Calculated properties

one O atom on free-standing graphene with a six-atom hole (one ring); r²SCAN+rVV10 (remark: r2SCAN+rVV10 missed the one such barrier measured; a lower site may be missing; the atom falls into the opening, which then holds it; leaving the opening costs more); barrier to cross the sheet from the site where it first adsorbs 0.00 eV
hydroxylated (101) face of α-cristobalite SiO2 with 4.9 OH nm⁻² present as single silanols, band of the O-H stretch of weakly hydrogen-bonded OH bonded to Si (the higher in wavenumber of 2 such; one mode per cell) at the reacting site before the step Ga-O-H* + HfCl4 → Ga-O-HfCl3* + HCl (earlier: GaMe3 binds at O-H and loses Me as CH4, then H2O replaces the grafted group's Me with OH, releasing CH4 (twice)), slab model with a cell area of 1.6 nm²; PBEsol (remark: not checked against measurements; another conformer than in r2SCAN+rVV10; rough, from few k-points); total in-plane IR intensity per cell (both components added) 380 km/mol
HfSSe on ZrS2 with the Se plane at the interface (Se-Hf-S upward), sliding from AbC AbC to AbC BcA stacking, bottom-up stacking notation, uppercase anions, strained into a commensurate 1×1 cell; optB86b-vdW (remark: not checked against measurements); lattice parameter a 3.662 Å; change in the vacuum-to-vacuum electric potential difference, top minus bottom 11.5 mV; switchable 2D sheet polarization (half the size of the change in dipole per area normal to the plane) 0.051 pC/m
CoSi2 (cobalt disilicide) (space group Fm-3m), CaF2-type lattice under a superposed triaxial tension of 2 GPa, sheared in the (001) plane in the [110] direction, other stresses relaxed, referenced to the hydrostatic state; r²SCAN (remark: the structure may change to another form before the highest stress; past the first instability in r2SCAN); ΔH_strain at 31.5% shear strain 314.6 meV/atom; ΔH_strain at 35% shear strain 388.2 meV/atom; ΔH_strain at 38.5% shear strain 466.9 meV/atom; ΔH_strain at 40.2% shear strain 507.9 meV/atom; ΔH_strain at 42% shear strain 584.2 meV/atom
amorphous In-Ga-Zn oxide (In:Ga:Zn = 10:1:1), In atom (bonded to 6 O at 2.07 to 2.39 Å), defect-free, quenched sample 7; r²SCAN with semicore states (remark: such values missed their lab check, which had only other elements; a learned potential made the glass); C_Q (e²qQ/h) of ¹¹⁵In 283 MHz
MFM capacitor at V = 0 (film: Pca21 Hf0.5Zr0.5O2 (001), both electrodes: W (110)), film: ordered alloy of 8 cation planes, electrodes: bcc W strained to the film, interfaces: abrupt, single domain, P reference: cubic fluorite, added H at top interface: 1/2 per outermost cation, P direction: away from top interface; PBEsol on r²SCAN+rVV10 geometries (remark: not checked against measurements); out-of-plane electric field E_z inside the film (negative if antiparallel to P) 1.4 MV/cm
the aqueous cleavage of the Si-H bond of SiH(SiH3)F-H (a cluster model of silicon) by OH⁻, 3 further explicit waters, etchant at 1 mol/L, associative path; PBE0-D3(BJ)/SMD//B3LYP-D4 (remark: this method missed its lab check; the change with temperature is unreliable; another path, with a much lower barrier, may be taken instead; rough, as its top isn't a saddle); log₁₀(k_TST/s⁻¹) per bond (80 °C, [etchant] = 1 M) 7.2
interstitial K in amorphous Ta75Si25, relaxed from the largest voids, site-averaged; RPBE on r²SCAN geometries (remark: not checked against measurements; a learned potential made the glass); incorporation energy with respect to bulk K 6.38 eV
amorphous In-Ga-O with In:Ga = 2:1, O atom (bonded to 3 In; 1.90 Å from the defect) at interstitial H (charge -1; as a hydroxyl; nearest metals Ga at 2.5 Å, In at 2.7 Å, In at 2.8 Å, In at 3.0 Å and In at 3.1 Å); r²SCAN (remark: not checked against measurements; a learned potential made the glass; it may ionize in a larger cell; metals trap two of the electrons, and in HSE06 such forms are almost never as stable as charge +1; includes a lasting rearrangement of the glass; without the cell's charged background, about 0.2 eV higher per unit of positive charge; with the core hole its sign may differ); initial-state O 1s core-level binding energy shift relative to the O average in the defect-free film -0.14 eV; initial-state chemical shift of the O 1s XPS binding energy from the same atom's defect-free value 0.11 eV
the aqueous cleavage of the Si-N bond of SiF3-NHSiH3 (a cluster model of silicon nitride) by water (helped by H3PO4), 3 further explicit waters, etchant at 1 mol/L, associative path; LC-ωPBE-D3(BJ)/SMD//B3LYP-D4 (remark: this method missed its lab check); ΔG of the first intermediate (adduct) vs. separated reactants at 25 °C -5.1 kJ/mol
monoclinic hafnium dioxide, hydrogen–tantalum complex (H_i–Ta_Hf), charge -1, spin 1/2, about C1 symmetry, nucleus: O with 3 Hf at 2.08 to 2.24 Å, 1 H at 2.16 Å and 1 Ta at 2.17 Å, 2.17 Å from the atom with the most spin; HSE06; isotropic hyperfine interaction with the oxygen-17 nucleus 3.23 MHz; A_dip(¹⁷O) (A∥ = A_iso + 2A_dip) -3.25 MHz; quadrupolar coupling constant χ of oxygen-17 -1.50 MHz; electric field gradient asymmetry parameter 0.60; net spin within the atom's Voronoi cell 0.033 electrons; l = 1 component of the spin population in the atom's PAW sphere 0.005 electrons
SrTiO3 (strontium titanium oxide) (space group Pm-3m), (110) surface plane, cubic perovskite structure, 16.6 Å slab, relaxed in the 1×1 cell, a cut that shares one atomic plane's atoms between the two sides, with O outermost on both sides, for the outermost O atom; r²SCAN (remark: in r2SCAN the structure is unstable, or nearly so, even before it's strained; may depend on the slab's thickness); vertical shift from the bulk lattice site (positive towards the vacuum) -0.33 Å; displacement parallel to the surface from the ideal bulk site 0.23 Å; Bader charge -1.17 e; shortest oxygen-titanium distance 1.74 Å
aqueous-phase reaction between S(O)2(OH)(OOH) and GeH(SiH3)3 forming H2SO4 and GeH(SiH3)2(OSiH3), solutes in molecular (undissociated) form, 1 M in pure water, implicit solvation only; PBE0-D3(BJ)/SMD//B3LYP-D4 (remark: checked against only a few measurements); Δ_rG(25 °C) -411.6 kJ/mol
a Si vacancy near the interface of Si3N4 on Si(111), 1.7 Å into the Si from interface 1, at a site bonded to 4 Si; HSE06 (remark: one site in one model; shallow levels aren't counted; the defect moves or rebonds away from this site); Fermi-level-independent charge state within the band gap of Si 0.00 e
(0001) Al0.25Ga0.75N capped with Al2O3, Ga atom (bonded to 1 F at 1.83 Å and 3 N at 1.92 to 1.93 Å; bonded to the added F; 1.1 Å into the Al0.25Ga0.75N from the interface at the Ga face (0001) of Al0.25Ga0.75N) at a Ga dangling bond (backed by three N) with added F (charge 0; 0.2 Å into the Al0.25Ga0.75N from the interface at the Ga face (0001) of Al0.25Ga0.75N) in a stack; PBEsol ΔSCF on HSE06 geometries (remark: atoms' shifts narrowly missed their lab check; one small model of the interface; the glass has partly ordered); ΔBE (Ga 2p, same atom, with defect minus without) 0.65 eV; initial-state term of ΔE_B(Ga 2p) relative to the same atom in the defect-free model 0.34 eV; core-hole screening contribution to the Ga 2p shift with respect to the same atom in the absence of the defect 0.31 eV
adsorbate-free Mo(110), Si atom (bonded to 4 Mo of the surface) of reacted SiI4 (split into Si (on Mo) and 4 × I (on Mo)), areal coverage of 0.89 per square nanometer; r²SCAN ΔSCF on r²SCAN+rVV10 geometries (remark: its lab check passed, but had no case like this; other products may be lower); Si 2p3/2 binding energy (referenced to the Fermi level, calibrated to one measured line) 98.10 eV
bare W(110), band of the rock of CH3 bonded to C (4 modes per cell) at the reacting site after the step Ru(dmbd)(CO)3 → Ru(dmbd)(CO)2* + CO* (dmbd = 2,3-dimethylbutadiene), 1.1 nm² cell; r²SCAN+rVV10 (remark: such values missed their lab check in r2SCAN+rVV10; the product may have lower forms); intensity-weighted mean harmonic frequency 1022 cm⁻¹; ν̃_harm with H replaced by ²H 839 cm⁻¹
amorphous In-Ga-O with In:Ga = 1:5, Ga atom (bonded to 4 O; 4.00 Å from the defect) at an O vacancy with one H 2.8 Å away (charge -1; as H on metal; the missing O was bonded to 3 Ga; the metals nearest to the vacant site are Ga at 1.5 Å, Ga at 1.7 Å, Ga at 2.2 Å, Ga at 3.2 Å and Ga at 3.3 Å); r²SCAN (remark: not checked against measurements; a learned potential made the glass; metals trap two of the electrons, and in HSE06 such forms are almost never as stable as charge +1; without the cell's charged background, about 0.2 eV higher per unit of positive charge; with the core hole its sign may differ); initial-state Ga 1s core-level binding energy shift relative to the Ga average in the defect-free film 0.11 eV; initial-state chemical shift of the Ga 1s XPS binding energy from the same atom's defect-free value 0.05 eV
Al-P bond breaking by OH⁻(aq) in AlP modeled as an Al(OH)2(H2O)-PH2 cluster, microsolvated by 3 additional H2O, c(etchant) = 1 mol/L, bond hydrolysis; PBE0-D3(BJ)/SMD//B3LYP-D4 (remark: this method missed its lab check; the change with temperature is unreliable; the metal has fewer neighbors than in many solids, so may react far more easily than its film; the metal may hold too few waters; ωB97M-V's barriers on metals are below measured ones); log₁₀(k_TST/s⁻¹) per bond (80 °C, [etchant] = 1 M) 7.7
LaSi2 (lanthanum disilicide) (space group I41/amd), vacancy–oxygen complex (V_Si–O_i); r²SCAN + defect scattering theory (remark: not checked against measurements); direction-averaged residual resistivity per atomic percent in the dilute limit 30.5 μΩ cm per at.%; Δρ_0,a/c in the dilute limit 29.9 μΩ cm per at.%; c-axis residual resistivity per atomic percent in the dilute limit 31.6 μΩ cm per at.%
Ag at the Mo(110)/TaN(0001) coincidence interface with Ta-terminated WC-type TaN, areal solute density 1/1.05 nm⁻², commensurate 15:14 surface cells, θ = 0.4°, ε(TaN) = 1.4%, -0.7%; r²SCAN (remark: this method missed its lab check; an idealized interface, with no sites tried inside the TaN; the host has moments that may be an artifact); Rice-Wang strengthening energy per solute atom (positive = strengthening, negative = embrittling), solute remaining on the Mo surface -1.38 eV; areal change in interface separation energy caused by the solute, solute left on the Mo surface -0.21 J/m²
alpha-aluminum trifluoride, manganese interstitial; DD-RSH-CAM (remark: a lower state may be missing; this method missed its lab check on levels); ZPL position for hole capture by a center of charge +1 11.79 eV; relaxation energy E_rel (hole capture, initial charge +1) 2.06 eV; mean energy of the phonons coupled to hole capture by a centre of charge +1 59 meV; lower limit of the Huang-Rhys parameter for hole capture at q = +1 34.6; classical nonradiative hole-trapping barrier (defect charge +1 before capture) 11.51 eV; emission peak energy for radiative hole capture in charge state +1 9.73 eV
monoclinic-phase ZrO2(-111) after fluorination, 18.0 F·nm⁻², etch step HBr(g) → Br (on 1 Zr) + H (on 1 O), with the surface's Zr-F and Zr-F formed, and O-Zr and Zr-F parted (HBr splitting its H-Br bond, starting over Zr and O), lateral cell size: 1.33 nm²; rev-vdW-DF2//r²SCAN+rVV10 (remark: not checked against measurements; a higher saddle may lie on the way; a lower path may exist; the saddle covers only a later part of the step; the saddle covers only part of the step; the surface is metastable, as it has a lower form); activation energy of the reverse reaction 0.04 eV
MgZnO2 (Pmc2₁) with 6.25% Si substitution for Mg (1.3×10²¹ cm⁻³), ordered alloy, periodic dopants in charge state q = 0, undoped lattice parameters from r2SCAN, w/o SOC; LAK on r²SCAN geometries (remark: not checked against measurements); Fermi level position above the conduction band edge of the undoped host in the rigid-band approximation (RBA) at the same electron count 1.553 eV; DOS at the Fermi level in the rigid-band approximation (undoped host, same electron density) 3.4e+21 per eV per cm³